Calculated properties

| Formula | Symmetry | Case | Theory | Remark | Result |
|---|---|---|---|---|---|
| Al | #225 | brittle cleavage along a (111) sheet of Pb solutes occupying Al lattice sites, 3.63 Pb per nm² or 1 per 4 primitive cells of the plane, neutral cell, cut between atomic planes 2.30 Å apart | r2SCAN | not checked against measurements | relaxed work of separation (both faces together) 0.644 J/m² |
| Co | #194 | brittle cleavage along a (0001) sheet of Li solutes occupying Co lattice sites, 4.78 Li per nm² or 1 per 4 primitive cells of the plane, neutral cell, cut between atomic planes 1.98 Å apart | PBEsol | not checked against measurements | relaxed work of separation (both faces together) 4.37 J/m² |
| Cu | #225 | mode I cleavage on (111), cut between atomic planes 2.06 Å apart | r2SCAN+rVV10 on r2SCAN geometries | not checked against measurements | relaxed work of separation (both faces together, in the 1×1 cell) 3.72 J/m²; rigid work of separation (both faces together, unrelaxed) 3.74 J/m²; peak traction (in rigid separation, estimated at r2SCAN's peak opening) 24.1 GPa |